| formula | space group | case | method | remark | total magnetization of the cell [Bohr magnetons] | maximum local spin moment [Bohr magnetons] |
|---|---|---|---|---|---|---|
| rhombohedral Hf3Si3N8 | #146 | neutral V(Hf), 28-atom cell | DFT-LDA | - | 2 | 0.520 |
| monoclinic Sc9Al6C2N13 | #8 | far pair | PW91 | doubtful: the moment doesn't fit the electron count, so bands are partly filled on this k-mesh | 0.592 | 0.117 |
| orthorhombic RbNa2BO3 | #59 | H(O) (5-fold site), 16.7% H | r²SCAN | doubtful | 0.100 | 0.003 |
| orthorhombic TaVO5 | #62 | Mo(Ta), 1 in 4 | HSE | doubtful | 0.500 | 0.328 |